{"compound": "Ra2Sn(111)", "space_group": "Fm-3m", "system": "film thickness 19.6 Å", "method": "GGA-PBEsol", "electronic density of states near the Fermi level (within about 0.2 eV) [states/eV per atom]": 0.446}
{"compound": "MgTaGe(100)", "space_group": "P4/nmm", "system": "film thickness 11.9 Å", "method": "r2SCAN+SOC", "electronic density of states near the Fermi level (within about 0.2 eV) [states/eV per atom]": 0.521}
{"compound": "CdHgS2", "space_group": "Pmc21", "system": "(010) surface, 21.5 Å film", "method": "r2SCAN+rVV10", "surface energy σ [J m⁻²]": 0.35}
{"compound": "Cu2CdGeTe4", "space_group": "Fmm2", "method": "r²SCAN", "volume per atom [Å^3/atom]": 28.5}
{"compound": "BaW2O6", "space_group": "P-31m", "method": "HSE", "remark": "doubtful: it includes the strain energy of another functional's geometry", "E_form [eV per atom]": -2.22}
{"compound": "Pt2CuZn", "space_group": "I4/mmm", "method": "HSE", "computed energy band gap [eV]": 0.00}
{"compound": "Sn3Ge3N8", "space_group": "Imm2", "method": "r²SCAN", "bulk modulus K [GPa]": 206}
{"compound": "Sr2Ir2GaGe", "space_group": "P4mm", "system": "In substituting for Ge, 1 in 4", "method": "GGA-PBEsol", "substitutional energy [eV]": 1.04}
{"compound": "PtAg2", "space_group": "P2/m", "method": "GGA-PBEsol", "electronic density of states near the Fermi level (within about 0.4 eV) [states/eV per atom]": 0.417}
{"compound": "AlCu(010)", "space_group": "P21/m", "system": "film thickness 8.0 Å", "method": "vdW-DF-C09", "surface energy σ [J m⁻²]": 1.78}
{"compound": "Cs2Cu2Cd2Se3S", "space_group": "Cm", "method": "vdW-DF2", "remark": "doubtful", "hole effective mass (harmonic mean over directions) [m₀]": 1.109}
{"compound": "KCuH2(110)", "space_group": "C2/m", "system": "film thickness 12.5 Å", "method": "HSE", "remark": "doubtful: it includes the strain energy of another functional's geometry", "surface energy σ [J m⁻²]": 0.35}
{"compound": "AcOH", "space_group": "R-3m", "system": "neutral Ac vacancy (V_Ac), 24-atom simulation cell, with respect to the elemental phases", "method": "HSE", "remark": "doubtful: it includes the strain energy of another functional's geometry", "formation energy E_f [eV]": 13.16}
{"compound": "NbVMo3", "space_group": "Cmcm", "method": "r2SCAN+D3(BJ)-ATM", "volume per atom [Å^3/atom]": 15.4}
{"compound": "B2NP", "space_group": "P-4m2", "method": "DFT-LDA", "hole effective mass (harmonic mean over directions) [m₀]": 0.315}
{"compound": "Hf2ZrS2Se4", "space_group": "P-3m1", "system": "substitutional Nb on the Zr site (Nb_Zr), 1 of 4 replaced", "method": "r2SCAN+D3(BJ)", "a [Å]": 3.702, "c-axis lattice parameter [Å]": 18.27, "average distance from the dopant site to its 6 nearest neighbors [Å]": 2.624, "change in cell volume per atom [%]": -1.208}
{"compound": "Pd4Au3", "space_group": "Immm", "method": "r2SCAN+D3(BJ)-ATM", "electronic density of states near the Fermi level (within about 0.2 eV) [states/eV per atom]": 1.041}
{"compound": "Zr4AlC2Sb", "space_group": "P-6m2", "system": "neutral C vacancy, 32-atom cell", "method": "r²SCAN", "mean outward NN displacement Δr around the defect [Å]": 0.073, "maximum atomic displacement in the host lattice [Å]": 0.116}
{"compound": "Ca6AgGa5", "space_group": "Cmmm", "method": "r2SCAN+rVV10", "electronic density of states near the Fermi level (within about 0.4 eV) [states/eV per atom]": 0.441}
{"compound": "Pd3In(0001)", "space_group": "P63/mmc", "system": "film thickness 6.8 Å", "method": "DFT-LDA", "remark": "doubtful", "electronic density of states near the Fermi level (within about 0.2 eV) [states/eV per atom]": 0.797}
{"compound": "MnAl2(010)", "space_group": "Fddd", "system": "film thickness 9.8 Å", "method": "PBEsol+DMFT", "long-time d-shell moment in the paramagnet (maximum over sites) [μB]": 2.748, "maximum instantaneous local moment of a d shell [μB]": 3.051}
{"compound": "InGa7P8", "space_group": "R3m", "system": "substitutional C on the P site (C_P) (site 3 of 8), 1 of 24 replaced", "method": "r²SCAN", "substitutional energy [eV]": 2.94}
{"compound": "SrNiGe2(100)", "space_group": "Cmmm", "system": "film thickness 10.3 Å", "method": "GGA-PBEsol", "electronic density of states near the Fermi level (within about 0.2 eV) [states/eV per atom]": 0.589}
{"compound": "NiBiTe(11-20)", "space_group": "P3m1", "system": "film thickness 8.0 Å", "method": "HSE", "remark": "doubtful", "electronic density of states near the Fermi level (within about 0.2 eV) [states/eV per atom]": 0.244}